Computed values

Crystal, Case, Functional, Remark, Stable charge across the gap of In0.5Ga0.5As [e]
V_O near the Al2O3/In0.5Ga0.5As(001) interface (As-terminated In0.5Ga0.5As), "2.8 Å into the amorphous Al2O3 from interface 1, the upper As-terminated (001) face of In0.5Ga0.5As against Al2O3, at a site bonded to 3 Al", HISS, one site in one model; shallow levels aren't counted, 0.00